| Formula | Space group | System | Functional | Remark | Result |
|---|---|---|---|---|---|
| SrLuAgSe3 | Cmcm | - | PBEsol | - | modulus of rigidity (Hill average) 21.42 GPa; polycrystalline Young's modulus (Hill) 56.53 GPa; VRH Poisson's ratio 0.320; polycrystalline longitudinal sound velocity 3.398 km/s; vt (polycrystal) 1.750 km/s |
| zinc metagermanate | P-1 | - | r2SCAN | - | εs 6.8 |
| BeCdGeTe4 | I-4 | - | HSE06 | without LO-TO splitting | highest Γ-point phonon frequency 452 cm-1 |
| MgSe2 | R-3m | +2.4% biaxial strain in the (0001) plane | HSE06 | - | calculated VBM–CBM gap 0.93 eV |
| LiCaCoH6 | F-43m | +2% biaxial strain in the (110) plane | MACE-MPA-0 (machine-learned potential) | - | ΔE vs. the undeformed cell 1.957 meV atom⁻¹; average in-plane normal stress (+ tensile, − compressive) 1.705 GPa |
| InAu2AsS4 | P1 | on the lattice of InAu2AsSe4 | PBEsol | - | frequency of the lowest Γ-point optical mode (negative values denote imaginary frequencies) 28.72 cm-1; one-third of the trace of the high-frequency dielectric tensor 7.979; directionally averaged long-wavelength refractive index 2.825 |
| CaMgCdSb2 | Cm | - | PBEsol | doubtful | me* 0.28 m₀ |
| HgPbF6 | R-3 | - | HSE06 | - | volume 18.3 Å3/atom |